First-principles data

Rh2O3 (space group R-3c, No. 167), (0001) surface, 4.7 Å film
functional: WC
workfunction: 5.22 eV

AgCo (space group R-3m, No. 166), (11-20) surface, 6.7 Å film
functional: DFT (PBE)
workfunction: 4.02 eV

Co2Rh (space group Immm, No. 71), (010) surface, 5.4 Å film
functional: DFT (PBE)
workfunction: 4.67 eV

GaCuO2, two-dimensional crystal
functional: MS2
remark: doubtful
workfunction: 4.78 eV

GeBiSbSe4, neutral Bi-on-Sb antisite in a sheet, 28-atom cell
functional: rev-vdW-DF2
remark: doubtful
workfunction: 4.97 eV

RuRhAl2 (space group P4/mmm), (110) surface, 6.3 Å film
functional: BLYP
workfunction: 4.36 eV

ordered Ta0.5Nb0.5N (space group P-6m2, No. 187), (11-20) surface, 4.5 Å film
functional: DFT (PBEsol)
workfunction: 3.83 eV

Co (space group Fm-3m, No. 225), (001) surface, 13.9 Å film
functional: DFT (PBEsol)
workfunction: 4.78 eV
experiment: Co (fcc, Fm-3m): work function 5 eV

AuPd (space group R-3m, No. 166), (11-20) surface, 7.1 Å film
functional: DFT (PBE)
workfunction: 4.89 eV

NiSi, (010) slab, about 8 Å thick, with Pt for the outermost Ni
functional: DFT (PBEsol)
workfunction: 5.05 eV

YInN2 (space group P4/mmm), (110) surface, 7.2 Å film
functional: PW91
workfunction: 3.78 eV

Cu3Ni (space group R-3m, No. 166), (11-20) surface, 7.4 Å film
functional: DFT-LDA
workfunction: 4.76 eV

Al5Mg, (010) slab, about 7 Å thick ({110} on the underlying cubic axes), with In for the outermost Al
functional: PBE+D4
workfunction: 3.75 eV

NbMo (space group Cmmm), (010) surface, 4.5 Å film
functional: DFT (PBEsol)
workfunction: 4.58 eV

Zr (space group Fm-3m, No. 225), (111) surface, 7.7 Å film
functional: DFT (PBEsol)
workfunction: 4.44 eV
experiment: Zr (P63/mmc): work function 3.93 eV (photoelectric)

δ-WN (space group P-6m2), (11-20) surface, 4.3 Å film
functional: DFT (PBEsol)
workfunction: 4.48 eV
experiment: WN (phase not stated): work function 5 eV